Computed values

We ran ωB97M-V//ωB97X-D3(BJ) on the gas-phase dissociative electron attachment e⁻ + InMe2(NEt2) → InMe(NEt2) + CH3⁻ (remark: not checked against measurements) and found that its thermochemical threshold energy at 0 K is 2.70 eV.
When an O atom (bonded to 3 In at 2.06 to 2.10 Å) in a-InGaZnO₄ at a low density of 5.53 g/cm³ (sample 4, generated by quenching, no defect introduced) is calculated with LAK on r2SCAN geometries (remark: such values missed their lab check; a learned potential made the glass), the quadrupole coupling C_Q of ¹⁷O is 3.49 MHz.
We ran rev-vdW-DF2//r2SCAN+rVV10 on the reaction Hf(NMe2)4 → HfC8H24N4(H)* (in which the surface's O-H bond parts, with what it took from the surface in brackets; Hf(NMe2)4 = tetrakis(dimethylamido)hafnium) at a full inhibitor layer of 1,2,4-triazole (bound by triazole + OH* → C2H2N3* + H2O; 4.2 per nm²), less one molecule per cell, on OH-terminated amorphous HfO₂ (6.7 OH nm⁻²) (slab cell with a surface area of 1.19 nm²) (remark: not checked against measurements; one patch of a glass that a learned potential made; other bonds change too) and found that its reaction energy (from the separated reactants to the adsorbed products) is -1.86 eV.
We ran ωB97M-V//ωB97X-D3(BJ) on the gas-phase dissociation SiMeBr⁺ → SiMe + Br⁺ (remark: not checked against measurements) and found that its dissociation energy at 0 K is 7.10 eV.
When the Shockley partial with its Burgers vector at 90° to the dislocation line in SiC (No. 216) (Burgers vector 1/6⟨112⟩, line along ⟨110⟩, glide plane (111), core structure: glide set, with the single-period reconstruction, dipole array with cores 15 Å apart) is calculated with HSE06 on r2SCAN geometries (remark: not checked against measurements), the line energy (core, elastic and stacking fault parts, mean of the C and Si cores) is 1.397 eV/Å.
We ran RPBE//rev-vdW-DF2 on the reaction N2* → 2 N* on Al/Sc-terminated Al3Sc(111) (remark: the reactant is unbound in this method, so this means little) and found that its activation barrier from the adsorbed reactant is 0.33 eV.
We ran r2SCAN-D4//PBE0-D3(BJ) on gaseous MoBr4 and found that its energy of the broken-symmetry singlet relative to the triplet is 39.0 kJ/mol.
When the band of the O-H stretch of hydrogen-bonded OH bonded to Si (one mode per cell) at the reacting site after the step O-HfCl3* + NH3 → O-HfCl2(NH2)* + HCl (earlier: HfCl4 binds at O-H and loses Cl as HCl) on α-cristobalite SiO₂(101) surface with 4.9 single silanol groups per nm² (A_cell = 1.6 nm²) is calculated with r2SCAN+rVV10 (remark: not checked against measurements; the product may have lower forms), the infrared intensity (per cell, field normal to the surface) is 310 km/mol.
We ran HISS on Se substituting for N (SeN) in beta-Si₃N₄ (No. 176) (N site, CN = 3 (Si), d_avg = 1.74 Å, M = 0 μB (q = +1), 1 μB (q = 0), metastable at q = 0) (remark: one charge is never the lowest (negative U); this method missed its lab check) and found that its transition level above valence band (+1/0) is 5.19 eV and its transition level below conduction band (+1/0) is 1.44 eV.
When an O atom (bonded to 4 In; 3.70 Å from the defect) at interstitial H (charge -1; as H on metal; nearest metals Zn at 1.6 Å, In at 2.0 Å, Zn at 2.8 Å, Zn at 3.5 Å and Zn at 3.6 Å) in a-In–Ga–Zn–O with cation ratio In:Ga:Zn = 2:1:2 is calculated with LAK on r2SCAN geometries (remark: such values missed their lab check; a learned potential made the glass; usually not the lowest form at this charge), the quadrupole coupling C_Q of ¹⁷O is -2.34 MHz.
When one Rh atom on free-standing monolayer 1H-MoSe2 with two neighbouring empty Se columns is calculated with r2SCAN+rVV10 (remark: not checked against measurements; leaving the opening costs more), the barrier to pass through the sheet from where it lands is 0.36 eV.
When an O dangling bond with a single Al back neighbor near the interface of an amorphous Al₂O₃ film on monolayer WSe₂ (1.2 angstroms inside the Al₂O₃ (amorphous) from interface 2) is calculated with HSE06+D3(BJ) (remark: one site in one model; one charge is only metastable; the defect moves or rebonds away from this site; not converged with the cell's size; this method missed its lab check), the transition level above valence band of monolayer WSe2 (+1/-1) is -1.04 eV, the transition level below conduction band of monolayer WSe2 (+1/-1) is 2.79 eV, the transition level above valence band of amorphous Al2O3 (+1/-1) is 1.18 eV and the transition level below conduction band of amorphous Al2O3 (+1/-1) is 4.26 eV.
We ran HSE06+rVV10 on r2SCAN+rVV10 geometries on single Re atom on free-standing monolayer 1H-WSe₂ with a single W vacancy (adsorbed from above, 80-atom sheet supercell) and found that its highest filled level relative to the vacuum (on the atom's side) is -4.52 eV and its lowest empty level relative to the vacuum (on the atom's side) is -3.60 eV.
When a freestanding (001)-oriented Hf₀.₅Zr₀.₅O₂ thin film 6 cation layers thick, cut from the ferroelectric orthorhombic Pca2_1 phase (polar axis c, Hf and Zr in alternate planes, at -3% biaxial strain, with 1 × (OH⁻ added on the positive face and H⁺ added on the negative face) per 25 Å² cell) is calculated with one-shot HSE06 on r2SCAN+rVV10 orbitals and geometries (remark: not checked against measurements; sensitive to the arrangement of H; the k-mesh can miss a band edge), the ionisation energy (polarization's positive face) is 6.80 eV, the ionisation energy (polarization's negative face) is 7.43 eV, the electron affinity (polarization's positive face) is 2.34 eV, the electron affinity (polarization's negative face) is 2.97 eV and the calculated band gap (counting any surface states) is 4.5 eV.
We ran scalar-relativistic r2SCAN on an isolated pair of neutral O and W atoms (lowest electronic state found, spin-unrestricted) and found that its expectation value of S² (1.1 Å apart) is 1.00, its expectation value of S² (1.2 Å apart) is 1.01, its expectation value of S² (1.3 Å apart) is 1.01, its expectation value of S² (1.4 Å apart) is 1.01 and its expectation value of S² (1.5 Å apart) is 1.01.
We ran transition-state theory on r2SCAN+rVV10 on the reaction [C2H3O2]* + Mo(CO)6 → [C2H3O2]Mo(CO)5* + CO at a full inhibitor layer of acetic acid (bound by AcOH + OH* → C2H3O2* + H2O; 5.4 per nm²) on OH-terminated amorphous Al₂O₃ (7.2 OH nm⁻²) (1.11 nm² supercell, gas pressure 10 Pa) (remark: not checked against measurements; one patch of a glass that a learned potential made; the reference layer relaxed to a lower form; the slab has a lower form; with estimated vibrations) and found that its Arrhenius activation energy of the reaction from the adsorbed state (250 °C) is 1.27 eV, its log10 of the prefactor of the reaction from the adsorbed state in s⁻¹ (250 °C) is 13.0, its log10 of the rate constant of the reaction from the adsorbed state in s⁻¹ (250 °C) is 0.8, its log10 of the reverse rate constant in s⁻¹ (250 °C) is 7.2 and its log10 of the reaction probability per collision (250 °C) is -11.2.
When the reaction SiH3Cl(g) → SiH2Cl* + H* (dissociative adsorption) at the two atoms of the upper terrace's last dimer (bare Si and bare Si) on clean, stepped (001) surface of silicon (2×1, SB steps, rebonded edge) (lateral cell area of 4.73 nm²) is calculated with transition-state theory on rev-vdW-DF2//r2SCAN+rVV10 (remark: r2SCAN+rVV10 missed its lab check on barriers; the steps were kept buckled, though a level form with spins is lower in some methods), the log10 of the rate constant of crossing the barrier in s⁻¹ (from the adsorbed state, 800 °C) is 10.3 and the log10 of the rate constant of crossing the barrier in s⁻¹ (from the adsorbed state, 1000 °C) is 10.5.
We ran PBEsol on HfO₂:La (12.5 cat%) in the monoclinic P21/c phase with compensating V_O on 3.12% of sites (coherent with the (001) plane of the polar phase at 0% biaxial strain, in its own most stable orientation, one SQS supercell (Hf₂₈La₄O₆₂)) (remark: not checked against measurements) and found that its mean static permittivity (at fixed strain) is 19.2, its static permittivity normal to the film (at fixed strain, with its long axis along the film's normal and its twofold axis in the film's plane) is 16.9, its mean optical permittivity is 4.91, its lowest principal static permittivity (at fixed strain) is 16.7, its middle principal static permittivity (at fixed strain) is 20.0 and its highest principal static permittivity (at fixed strain) is 20.9.
When an O atom (bonded to 1 In and 2 Ga at 1.80 to 2.10 Å) in amorphous In-Ga-Zn oxide (In:Ga:Zn = 2:2:1) (defect-free, quenched sample 3) is calculated with r²SCAN (remark: such values missed their lab check; a learned potential made the glass), the quadrupole coupling C_Q of ¹⁷O is 4.89 MHz and the field-gradient asymmetry η is 0.36.
We ran B2GP-PLYP-D3(BJ)//ωB97X-D3(BJ) on the vapor-phase elimination of atomic Cl from AlClBr₂ to give AlBr₂ (remark: not checked against measurements) and found that its bond dissociation energy at 0 K is 4.81 eV.
We ran harmonic transition-state theory on optB88-vdW//rev-vdW-DF2 on O₂(ads) → 2 O(ads) on acac-covered Rh(111) (1.3 ligands nm⁻²) (1.57 nm² cell, acac: acetylacetonate) (remark: the same calculation in rev-vdW-DF2 missed its lab check on clean surfaces' barriers) and found that its log10 of the forward rate constant in s⁻¹ (200 °C) is 12.7, its log10 of the forward rate constant in s⁻¹ (300 °C) is 12.8, its log10 of the forward rate constant in s⁻¹ (400 °C) is 12.8 and its log10 of the backward rate constant in s⁻¹ (300 °C, per site at unit coverages) is -10.0.
We ran B2GP-PLYP-D3(BJ)//ωB97X-D3(BJ) on the gas-phase dissociative electron attachment e⁻ + CoF2(NH2) → CoF(NH2)⁻ + F (remark: not checked against measurements; spin-contaminated) and found that its thermochemical threshold energy at 0 K is 2.04 eV.
When the gas-phase reaction ZnH(NH2) → Zn(NH2) + H is calculated with CCSD(T)//PBE0-D3(BJ), the bond dissociation enthalpy at 298 K is 350.5 kJ/mol.
We ran r2SCAN+rVV10//rev-vdW-DF2 on MoOI₃* dissociation to MoOI₂* + I* on O/Mo(110) with 8.0 O atoms/nm² (lateral cell area: 1.12 nm²) (remark: the same calculation in rev-vdW-DF2 missed its lab check on clean surfaces' barriers; the barrier may be too high, as the path starts above the reactants' lowest state; the saddle has no imaginary mode on a rigid slab; the layer rearranges into a higher form than its reference, and a lower one may exist) and found that its energy of the transition state less that on the clean surface, both relative to the gas is 2.77 eV.
We ran HSE06+rVV10 on r2SCAN+rVV10 geometries on free-standing h-BN monolayer with one B vacancy, the 3 atoms bordering it swapped for O, plus one Mo adatom (remark: the same calculation in r2SCAN+rVV10 missed its lab check) and found that its binding energy (at its deepest site, against the free atom, positive if bound) is 0.27 eV, its energy relative to the free atom (at the transition state for passing through) is 3.11 eV, its energy relative to an adatom on the pristine sheet (at its deepest site) is -0.04 eV and its energy relative to an adatom on the pristine sheet (at the transition state for passing through) is 3.34 eV.
We ran harmonic transition-state theory on RPBE//rev-vdW-DF2 on the reaction of adsorbed Al(CH₃)₂ with adsorbed TiF₄ to give adsorbed Al(CH₃)₂F and adsorbed TiF₃ on Al-terminated γ-TiAl(110) and found that its log10 of the forward rate constant in s⁻¹ (200 °C, per site at unit coverages) is 6.0, its log10 of the forward rate constant in s⁻¹ (300 °C, per site at unit coverages) is 7.1 and its log10 of the forward rate constant in s⁻¹ (400 °C, per site at unit coverages) is 7.8.
When a 3-atom Cu cluster on TiN(111), with a full layer of O in the places of the next N, and H on one O in three (unreacted adsorbed state) is calculated with r2SCAN+rVV10 (remark: this method missed its lab check; an idealized termination), the energy of the heaped or upright form less the flat-lying form is -0.85 eV.
We ran harmonic transition-state theory on rev-vdW-DF2 on the reaction cyclo[CH2CH2CH2CH2CH2CH]* → cyclo[CH2CH2CH2CH2CHCH]* + H* on Si-terminated hexagonal MoSi2(10-11) (remark: this method missed its lab check on barriers) and found that its log10 of the forward rate constant in s⁻¹ (200 °C) is 0.1, its log10 of the forward rate constant in s⁻¹ (300 °C) is 2.4, its log10 of the forward rate constant in s⁻¹ (400 °C) is 4.0 and its log10 of the backward rate constant in s⁻¹ (300 °C, per site at unit coverages) is 0.9.
When a complex of Nb substituting for Ti and a Ti vacancy defect (NbTi–VTi) in C54-TiSi₂ (minimum-energy geometry along the jump path) is calculated with RPBE (remark: a rival form or path lies close; not checked against measurements), the lowest principal value of the elastic dipole (positive if it expands the crystal) is -3.7 eV, the middle principal value of the elastic dipole (positive if it expands the crystal) is -1.1 eV and the highest principal value of the elastic dipole (positive if it expands the crystal) is -0.9 eV.
When gaseous NbF5(PH3) (name: pentafluoro(phosphine)niobium) is calculated with ωB97M-V//ωB97X-D3(BJ) (remark: not checked against measurements), the vertical ionization energy is 11.83 eV, the vertical electron affinity is 0.86 eV, the adiabatic electron affinity is 1.73 eV and the anion vertical detachment energy is 2.40 eV.
We ran CCSD(T)//ωB97X-D3(BJ) on the gas-phase dissociative ionization e⁻ + PFBr2 → PBr2 + F⁺ + 2 e⁻ (remark: not checked against measurements) and found that its thermochemical threshold energy at 0 K is 22.19 eV.
We ran transition-state theory on r2SCAN+rVV10 on one HF molecule in amorphous fluorinated silicon oxide (SiOF) with 7 at.% fluorine (simulation cell Si₃₆F₈O₆₈) (in the ring of 6 Si and 6 O forming one cell's limiting constriction, whose centre lies 2.26 Å from the nearest atom of the undistorted network, shortest contact 1.56 Å for H···O) (remark: not checked against measurements; the glass is a bond-switching model; may hold only below about 10^4 Pa; uncertain by an order of magnitude or more; a real film may be far more permeable) and found that its log10 of the permeability in mol/(m s Pa) (that cell's, dilute gas, 25 °C) is -16.4.